Computed values

Formula & Symmetry & Case & Functional & Minimum P–P separation [angstrom] \\
\hline
Hg$_{2}$Cd$_{6}$PS$_{7}$ & Amm2 & closely spaced impurity pair & r2SCAN & 4.111 \\
CaSr$_{4}$B$_{3}$PN$_{5}$ & Pm & long dopant–dopant distance & r2SCAN & 4.444 \\
Cd8PS5Te2 & P-42m & far pair & r2SCAN & 5.952 \\
Zr$_{3}$PTe$_{14}$ & P1 & closely spaced impurity pair & r2SCAN+D3(BJ) & 3.303 \\